When Ta2Os6B (Fm-3m) is calculated with DFT-r2SCAN, the elastic shear modulus is 190 GPa and the modulus of elasticity in tension is 483 GPa.
We ran DFT-r2SCAN on BaCaMgP2 (Cmc21, #36) and found that its elastic shear modulus is 31 GPa and its modulus of elasticity in tension is 77 GPa.
We ran DFT-r2SCAN on CuCoS4 (P21/c, #14) and found that its elastic shear modulus is 48 GPa and its modulus of elasticity in tension is 124 GPa.
When ordered Mg0.25Hg0.75S (P-43m, #215) is calculated with DFT-r2SCAN, the elastic shear modulus is 16 GPa and the modulus of elasticity in tension is 43 GPa.